The recoil ejection of AlF from the surface of (111) surface of aluminum, initially bare, with 7.3 fluorine atoms added per square nanometer (kick along the outward normal to the group AlF as a whole, which has 3 Al-F bonds to the surface and whose Al lies 1.58 Å below the highest atom, 0.83 nm² cell at 0 K) was studied in PBEsol on r²SCAN geometries (remark: the same calculation in r2SCAN missed its lab check on differences between elements' cohesive energies), where its unrelaxed removal energy of neutral AlF (all atoms fixed) equals 6.36 eV. Migration of the boron interstitial in vanadium aluminium carbide (V2AlC) (P6_3/mmc, no. 194) (in the fastest direction, within the (001) plane) was studied in PBEsol + harmonic transition-state theory on rescaled r²SCAN geometries and vibrations (remark: not checked against measurements; most of the impurity would be trapped at vacancies, so a measured diffusivity would be lower), where its base-10 logarithm of the diffusivity D (m²/s) at 100 °C equals -17.4, its base-10 logarithm of the diffusivity D (m²/s) at 400 °C equals -12.7, its base-10 logarithm of the diffusivity D (m²/s) at 800 °C equals -10.5, its activation energy for diffusion from the Arrhenius slope at 400 °C equals 0.79 eV and its log₁₀ of the diffusivity prefactor in m²/s at 400 °C equals -6.8. Within HSE06 on r²SCAN geometries, an In atom (bonded to 5 O; 3.60 Å from the defect) at an O vacancy (charge 0; the missing O was bonded to 3 In; nearest metals In at 1.5 Å, In at 2.2 Å, In at 2.6 Å, In at 3.5 Å and Zn at 3.5 Å) in amorphous InGaZnO_x (In/Ga/Zn molar ratio 5/1/6) (remark: such values missed their lab check, which had only other elements; a learned potential made the glass; includes a lasting rearrangement of the glass) is found to have a ¹¹⁵In C_Q of -368 MHz. Within HSE06 hybrid DFT, the point defect Pt_{Zr} in monoclinic zirconium(IV) oxide (P2_1/c, no. 14) (charge +2, spin 1, about C1 symmetry, nucleus: O with 1 Pt at 1.98 Å and 3 Zr at 2.24 to 2.45 Å, 2.94 Å from the atom with the most spin) (remark: a lower, rearranged state exists) is found to have a ¹⁷O A_iso of -5.03 MHz, an anisotropic ¹⁷O hyperfine coupling constant b (A∥ = a + 2b) of -11.2 MHz, an eQV_zz/h at the ¹⁷O nucleus of -6.51 MHz, a quadrupole asymmetry parameter of 0.34, a local spin population from Voronoi analysis of 0.133 electrons and a local s-channel spin population (PAW-sphere projection) of 0.002 electrons.